crystal & space group & case & measured & method & remark & result \\
\hline
adsorbate-free Si(001)-(2×1) strained biaxially by +1.5% in the surface plane & - & reaction As (adatom) + Si (top layer) → As (top layer) + Si (adatom) (incorporation of an adatom), 2.44 nm² slab cell & - & HSE06-D3(BJ)//r2SCAN+rVV10 & not checked against measurements & incorporation energy (negative if favorable) -0.33 eV \\
hydrogen interstitial defect in a-Ga-Zn-O, Ga/Zn = 2/1 & - & number of atoms: 168, sample index: 2 & - & HISS + transition-state theory with r2SCAN prefactors & a learned potential made the glass; the activation energy is too high, to judge by measurements & log₁₀(D / cm² s⁻¹) at 100 °C for EF = E_CBM, including trapping at q = -1 -24.7; log₁₀(D / cm² s⁻¹) at 200 °C for EF = E_CBM, including trapping at q = -1 -19.8; log₁₀(D / cm² s⁻¹) at 300 °C for EF = E_CBM, including trapping at q = -1 -16.5; log₁₀(D / cm² s⁻¹) at 400 °C for EF = E_CBM, including trapping at q = -1 -14.3 \\
bare NiSi(010), in the setting Pnma, whose b is the shortest axis & - & surface Ni atom (bonded to H and 4 Si, and to B of the adsorbate; 0.2 Å above the adsorbate-free surface's top heavy atom) beside reacted B2H6 (split into B2H5 (on Ni and Si) and H (on Si)), coverage 0.89 per nm² & - & RPBE ΔSCF on r2SCAN+rVV10 geometries & its lab check passed, but had no case like this; the thin slab distorts; the surface is metastable, as it has a lower form; other products may be lower & nickel 2p3/2 core-electron binding energy shift (ΔCEBE) from the same level in the substrate -0.63 eV \\
COOH* → CO2* + H* on the Si-terminated C54-TiSi2(111) surface & - & - & - & rev-vdW-DF2 & not checked against measurements & ΔEr (each adsorbed species calculated separately) -0.18 eV \\
4H-SiC & - & point defect Si_i, energetically preferred configuration in each charge state & - & HSE06 & not checked against measurements & lowest eigenvalue of the elastic dipole tensor in charge state 0 (positive for lattice expansion) 9.1 eV; intermediate eigenvalue of the elastic dipole tensor in charge state 0 (positive for lattice expansion) 17.9 eV; P1 in the 0 charge state (elastic dipole principal values ordered P1 ≥ P2 ≥ P3, positive for dilatation of the crystal) 38.4 eV \\
hydroxylated monoclinic ZrO2(-111), with 4.5 bridging OH per nm² & - & reaction O-H* + Ru(tmm)(CO)3 → O-Ru(CO)3(tmm·H)* (Ru(tmm)(CO)3 = tricarbonyl(trimethylenemethane)ruthenium) at a full inhibitor layer of butanethiol (bound by BuSH + OH* → C4H9S* + H2O; 3.0 per nm²), 1.33 nm² cell & - & rev-vdW-DF2//r2SCAN+rVV10 & not checked against measurements; other bonds change too & reaction energy from the separated reactants to the adsorbed products 0.17 eV \\
potassium–tin neutral-atom pair in isolation & - & Φ = V/VC, with VC the bare-nucleus Coulomb repulsion, lowest electronic state found & - & scalar-relativistic r2SCAN & not checked against measurements & screening function φ(0.25 Å) 0.180; screening function φ(0.3 Å) 0.144; screening function φ(0.35 Å) 0.113; screening function φ(0.4 Å) 0.0907; screening function φ(0.45 Å) 0.0741; screening function φ(0.5 Å) 0.0616 \\
amorphous In-Zn-O with In:Zn = 1:5 & - & H atom (of a hydroxyl; nearest O at 0.970 and 2.47 Å; its O has Zn at 2.06 Å (which has 4 O), Zn at 2.07 Å (4 O), Zn at 2.09 Å (4 O)) at interstitial H (charge +1; as a hydroxyl; nearest metals Zn at 2.4 Å, Zn at 2.5 Å, Zn at 2.5 Å, Zn at 2.6 Å and Zn at 2.7 Å) & - & LAK on r2SCAN geometries & such values missed their lab check, which had only other elements; a learned potential made the glass; includes a lasting rearrangement of the glass & electric quadrupole coupling constant C_Q of the ²H nucleus 0.293 MHz; quadrupole asymmetry parameter η 0.05 \\
amorphous phase of In-Ga-Zn-O with 2:1:2 cation stoichiometry & - & In atom (neighbours O at 2.03, 2.19, 2.23, 2.33 and 2.42 Å; H at 1.88 Å; nearest metal Ga at 2.96 Å; 1.88 Å from the defect) at an O vacancy holding one H (charge -1; as H on metal; the missing O was bonded to 3 In and 1 Ga; nearest metals Ga at 1.6 Å, In at 2.2 Å, In at 2.4 Å, In at 2.5 Å and Ga at 3.4 Å) & - & r2SCAN & not checked against measurements; a learned potential made the glass; the structure isn't a minimum in HSE06; it may ionize in a larger cell; metals trap two of the electrons, and in HSE06 such forms are almost never as stable as charge +1; without the cell's charged background, about 0.2 eV higher per unit of positive charge; with the core hole its sign may differ & initial-state In 1s binding energy relative to the average for indium in the defect-free film 0.17 eV; In 1s BE shift (initial state only, same atom, defective minus pristine) 0.56 eV \\
[Ti(H3SiO4)(OH)2(H2O)3]⁺ cation in water & - & distorted octahedral, singlet, ligand bound by 1 O, protonated at O ×3; ligand, in any protonation state: silicate & - & ωB97M-V/SMD//B3LYP-D4 with no outer waters & - & ligand O–Ti Wiberg bond order 0.90; lowest Ti–OH Wiberg bond index 1.02; WBI_max(Ti–OH) 1.06; WBI_min(Ti–OH2) 0.27; maximum titanium–water bond order (Wiberg) 0.31 \\
wurtzite AlN with Zn on 12.5% of the cation sites and compensating vacancies on 4.17% of the N sites & - & stress-free, one quasi-random Al42Zn6N46 cell & - & PBEsol & the same calculation in r2SCAN+rVV10 missed its lab check & high-frequency dielectric constant perpendicular to the c axis 4.87; high-frequency dielectric constant parallel to the c axis 5.20 \\
perovskite SrTiO3 with 2 substitutional Er_Ti and 1 V_O in 4 formula units & - & most stable configuration found, stress-free, Pm symmetry & - & PBEsol & not checked against measurements & lowest Γ-point optical phonon frequency (19-atom cell, no LO-TO splitting) 54 cm⁻¹; maximum optical phonon frequency at Γ (19-atom cell, LO–TO splitting neglected) 774 cm⁻¹ \\
BN & F-43m & point defect O_N, total magnetic moment 0 μB for q = +1 and 1 μB for q = 0 & BN (h-BN, P63/mmc): defect level below the conduction band 0.6 eV (for O, donor, O on N site); BN (hexagonal, P63/mmc): defect level below the conduction band 0.56 eV (for O, donor, O on N site, temperature-dependent resistivity) & r2SCAN & one charge is never the lowest (negative U); this method missed its lab check & ε(+/0) − Ev 4.77 eV; Ec − ε(+/0) 0.22 eV \\
substrate-free Hf0.5Zr0.5O2 film 2 cation layers thick, cut parallel to the (101) plane of the tetragonal P42/nmc crystal & - & indexed on a 3.6 × 3.6 × 5.2 Å cell, Hf and Zr in alternate planes, in-plane lattice relaxed, with areas as cut, bare & - & HSE06 on r2SCAN+rVV10 geometries & not checked against measurements; the film left that phase as it relaxed, and what it became depends on the search & slab energy in excess of the bulk crystal divided by the total area of both surfaces 0.750 J m-2; excess energy over the monoclinic bulk crystal (space group P21/c) 652.7 meV per cation; absolute vacuum-level difference between the two surfaces 0.00 eV \\
gaseous Si(O)MeCl & - & name: chloro(methyl)oxosilicon & - & ωB97M-V without VV10//ωB97X-D3(BJ) & not checked against measurements & mean static electronic polarisability 7.96 Å³ \\
Mg-Si co-doped wurtzite Al0.67Sc0.33N with 4.17% Mg and 4.17% Si on the cation sites & - & zero stress, single Al28Sc16Si2Mg2N48 SQS, monodomain state & - & r2SCAN+rVV10 & not checked against measurements & e33 2.47 C/m2; e31 -0.72 C/m2; e15 -0.26 C/m2; effective piezoelectric stress coefficient e31,f of a clamped film -2.32 C/m2 \\
amorphous SiN:H network in which H makes up 20% of the atoms (Si44N62H26 cell) & - & one H2 molecule & - & transition-state theory on r2SCAN+rVV10 & not checked against measurements; the glass is a bond-switching model; uncertain by an order of magnitude or more; a real film may be far more permeable & log10 of the permeation coefficient in mol/(m·s·Pa) (low-pressure limit, 25 °C, median of 5 cells) -30.9; log10 of the permeation coefficient in mol/(m·s·Pa) (low-pressure limit, 200 °C, median of 5 cells) -24.5; log10 of the permeation coefficient in mol/(m·s·Pa) (low-pressure limit, 400 °C, median of 5 cells) -21.2 \\
aqueous [CrF5(H2O)]²⁻ & - & octahedral, quartet & - & ωB97M-V/SMD//B3LYP-D4 with 12 explicit outer waters & - & total intrinsic atomic orbital (IAO) charge on the outer waters -0.40 e \\
gas-phase dissociative ionization e⁻ + InH3(OMe2) → InH2(OMe2)⁺ + H + 2 e⁻ & - & - & - & CCSD(T)//ωB97X-D3(BJ) & not checked against measurements & 0 K thermochemical threshold energy 8.69 eV \\
amorphous Al2O3 surface bearing 7.2 OH groups per nm² & - & reaction CoCp(CO)2 → Co(CO)2* + C5H5* (CoCp(CO)2 = dicarbonyl(cyclopentadienyl)cobalt), lateral cell area: 1.11 nm² & - & HSE06-D3(BJ)//r2SCAN+rVV10 & not checked against measurements; one patch of a glass that a learned potential made; other bonds change too; the product is barely a minimum; the slab has a lower form & reaction energy from the separated reactants to the adsorbed products 1.13 eV \\
amorphous In-Ga-O with In:Ga = 1:5 & - & In atom (neighbours O at 2.06, 2.10, 2.18, 2.20, 2.28 and 2.41 Å; nearest metal Ga at 2.96 Å; 4.02 Å from the defect) at an O vacancy (charge +1; the missing O was bonded to 3 Ga; nearest metals Ga at 1.7 Å, Ga at 1.9 Å, Ga at 2.2 Å, Ga at 3.4 Å and Ga at 3.5 Å) & - & LAK on r2SCAN geometries & not checked against measurements; a learned potential made the glass; the isotropic part lacks core polarization; this form is never the stable one in HSE06 & isotropic hyperfine interaction with the indium-115 nucleus 60.9 MHz; ¹¹⁵In A-tensor principal value (smallest by absolute value) 57.9 MHz; ¹¹⁵In A-tensor principal value (middle by absolute value) 58.1 MHz; ¹¹⁵In hyperfine coupling tensor principal component (largest in magnitude) 66.7 MHz \\
WC & P-6m2 & point defect Ni_W, rich limits from the elemental reference phases or the onset of spontaneous vacancy formation, neglecting secondary compound phases & - & PBEsol on r2SCAN geometries & not checked against measurements & E_sol(Ni), W-rich, μ_Ni = E_bulk(Ni) 3.46 eV; E_sol(Ni), C-rich, μ_Ni = E_bulk(Ni) 2.97 eV \\
gas-phase reaction Sn(Me-amd)2 + H2O → Sn(OH)(Me-amd) + HMe-amd & - & Me-amd: N,N'-dimethylacetamidinato & - & ωB97M(2)//PBE0-D3(BJ) & not checked against measurements & ΔH_rxn at 298 K 12.1 kJ/mol \\
CuAl2 & I4/mcm & interstitial H, another low site, H next to 2 Al, 1.40 Å from the nearest ideal Al site & - & r2SCAN & - & H Bader charge -0.92 e; QTAIM atomic basin volume of H 7.6 Å³ \\